DFT results

Mg<sub>3</sub>Zn<sub>2</sub>CdS<sub>3</sub>Se<sub>3</sub> (Cm) by DFT-PBE → highest zone-centre vibration of the computed cell 331.4 cm⁻¹, energy of mixing from MgZnSSe and MgCdSSe in the R3m structure -3.662 meV/atom, hole mass (harmonic mean over directions) 0.441 m_e
Hf3N4 (Fd-3m), neutral N vacancy, 28-atom cell, N-rich by DFT-PBE (remark: doubtful: it includes the strain energy of another functional's geometry) → defect formation energy 3.92 eV
GaAl<sub>2</sub>As<sub>2</sub>P (010) (Cm), 8.0 Å film by AM05 (remark: doubtful: it includes the strain energy of another functional's geometry) → surface energy 0.73 J/m²
wurtzite GaP (P63mc), (11-20) surface, 5.8 Å film by DFT-PBEsol → electron affinity 4.60 eV [observed: GaP (cubic, F-43m): electron affinity 4 eV]
PbTe (I4/mmm), neutral Pb vacancy (V<sub>Pb</sub>), under +1% of biaxial strain in the (001) plane, 32-atom cell by DFT-PBEsol → mean outward shift of the defect site's first shell of neighbours 0.029 Å, largest shift of a host atom 0.047 Å
HfOS (001) (P2<sub>1</sub>3), 11.3 Å film by MACE-MPA-0 (machine-learned potential) → surface energy 1.38 J/m²
Al<sub>2</sub>AsP (P-4m2) by DFT-PBE → shear modulus (Hill average) 43.35 GPa, Young's modulus (Hill average) 109.0 GPa, energy of mixing from AlAs and AlP in the F-43m structure 8.086 meV/atom, Poisson's ratio (Hill average) 0.257, longitudinal speed of sound in a polycrystal 6.652 km/s, transverse speed of sound in a polycrystal 3.804 km/s
CoPd (P-3m1) by DFT (r2SCAN) → net moment 1.13 μB per atom [observed: CoPd (phase not stated): saturation moment per atom 1.16 μB]
Sn<sub>2</sub>BiSb<sub>3</sub>Te<sub>8</sub> (Cm) by rev-vdW-DF2 → lattice constant a 27.80 Å, lattice constant b 4.387 Å, lattice constant c 7.607 Å, density 6.588 g/cm³, mean distance to the nearest neighbour 3.082 Å, β of the conventional cell 95.32 °
NiSi, (100)-oriented slab, about 10 Å thick by DFT-PBEsol → density of states within about 0.2 eV of the Fermi level 0.427 states/eV per atom
MoReSe<sub>4</sub> (Cm) by DFT-PBEsol → density of states within about 0.2 eV of the Fermi level 0.397 states/eV per atom
AgInBi (Imm2), (100) surface, 8.0 Å film by RPBE → density of states within about 0.2 eV of the Fermi level 0.373 states/eV per atom
CsAsF<sub>6</sub> (11-20) (R-3), 7.4 Å film by HSE06@PBE → ionization potential 11.08 eV
Li<sub>2</sub>CuO<sub>2</sub> (010) (Immm), 3.7 Å film by DFT-PBE → work function 2.91 eV
SrAu<sub>2</sub> (11-20) (P6/mmm), 9.6 Å film by DFT-PBE → density of states within about 0.2 eV of the Fermi level 0.322 states/eV per atom
MgPb<sub>2</sub>O<sub>3</sub> (P4mm), As-on-O substitution (As<sub>O</sub>) (site 3 of 3), 8.33% As by rev-vdW-DF2 → lattice constant c 14.20 Å, mean distance from the doped site to its 2 nearest neighbours 2.601 Å, change in volume per atom 5.564 %
WMoS<sub>2</sub>Te<sub>2</sub> (P3m1) by HSE06@PBE → calculated widest gap near the Fermi level 0.847 eV, calculated gap between filled and empty levels 0.847 eV
AuI (P4<sub>2</sub>/ncm), nanosheet, 3 layers by DFT (LDA) → mean electron mass 0.62 electron masses
TaNbSe2Te2 (Cm), sheet, 1 layer by PBE+D3(BJ) → mean distance to the nearest neighbour 2.652 Å, height between the outermost atoms 3.902 Å, lattice constant a 3.474 Å, lattice constant b 6.137 Å
α-RbAlF<sub>4</sub> (100) (P4/mbm), 10.4 Å film by hybrid DFT (HSE06) → calculated band gap 7.95 eV
MgZn<sub>2</sub>O<sub>3</sub> (Imm2) by DFT-PBE → energy of formation -1.81 eV per atom
wulfenite (PbMoO4) (I41/a), (001) surface, 12.3 Å film by HSE06@PBE → calculated smallest direct gap 4.247 eV
α-AgF2 (Pbca), sheet, 2 layers by vdW-DF → density of states within about 0.2 eV of the Fermi level 0.703 states/eV per atom
InGa<sub>3</sub>O<sub>6</sub> (Cm), neutral In antisite on the Ga site (In<sub>Ga</sub>) (site 2 of 3), 30-atom cell, from the pure elements by TPSS (remark: doubtful: it includes the strain energy of another functional's geometry) → defect formation energy 1.74 eV